At the PBE level, tetragonal NbTaNa2O6 [P4/m, no. 83] ((001) in-plane biaxial strain of +3%) shows a strain component in the direction normal to (001) of -0.734 %.
According to RPBE+D3, tetragonal rutile tin dioxide has a formation enthalpy of -1.59 eV per atom. Experimentally, it has a formation enthalpy of -138.1 kcal/mol, or -1.996 eV/atom (291 K).
According to MACE-MPA-0+D3(BJ) (machine-learned potential), Li2GeS3 [Cmc21] has a compression modulus of 40 GPa.
At the PBE level, monoclinic AlGaIn4P6 [Cm, no. 8] shows an effective mass of electrons of 0.07 m₀.
According to MACE-MPA-0+D3(BJ) (machine-learned potential), 2H-tungsten diselenide [P6_3/mmc, no. 194] ((0001) in-plane biaxial strain of +0.5%) has an energy difference ΔE with respect to the unstrained lattice of 0.696 meV/atom and an average in-plane normal stress (+ tensile, − compressive) of 1.062 GPa.
At the optB88-vdW level, rhombohedral Nb2BiTaLi4O12 [R3, no. 146] ([0001] axis strained uniaxially by +3%) (remark: doubtful: it includes the strain energy of another functional's geometry) shows an energy difference ΔE with respect to the unstrained lattice of 2.338 meV/atom.
According to PBEsol, a sheet of HfSnSSe3 (+3% biaxial strain in its plane) (remark: doubtful) has an electron affinity χ of 5.86 eV.
At the r2SCAN level, trigonal Ge2SiC [P3m1, no. 156] (12 GPa) shows a cell parameter a of 3.546 Å, a c lattice constant of 11.72 Å, a crystal density of 4.821 g/cm^3, a mean nearest-neighbour (NN) spacing of 2.071 Å, a smallest first-neighbour distance of germanium of 1.914 Å and a longest Ge–neighbour distance in the first coordination sphere of 2.330 Å.
At the r2SCAN level, K4SbTaO6 [P3] (-1.5% uniaxial strain along [0001]) shows an energy difference ΔE with respect to the unstrained lattice of 1.630 meV/atom and a uniaxial stress σ (positive in tension) of -2.076 GPa.
According to SevenNet-l3i5 (machine-learned potential), monoclinic Ta2YLaO8 [P2, no. 3] has a lowest zone-center optical phonon frequency (negative if imaginary) of 94.97 1/cm.
At the RPBE level, monoclinic Ru4YLaSb4 [C2/m, no. 12] ([001] axis strained uniaxially by +0.75%) shows an electronic DOS in a window of about ±0.2 eV centered on the Fermi energy of 0.471 states/eV per atom.
According to HSE06@PBE, rhombohedral NbTaLi2O6 [R-3, no. 148] (12 GPa) has a computed min. direct gap of 5.020 eV.
At the PBEsol level, trigonal CdPbS2 [P3m1, no. 156] (in the unit cell of PbCdSe2) shows an effective mass of electrons of 0.32 m₀.
According to revPBE, FeIr2Ni [P-6m2] has a magnetization M of 0.33 μ_B/atom.
According to PET-OMAD-S (machine-learned potential), rhombohedral GaInAsSb [R3m, no. 160] has a compression modulus of 51 GPa.
According to PET-OMat-S (machine-learned potential), rhombohedral In2TeS [R-3m, no. 166] has a lowest zone-center optical phonon frequency (negative if imaginary) of 15.35 1/cm.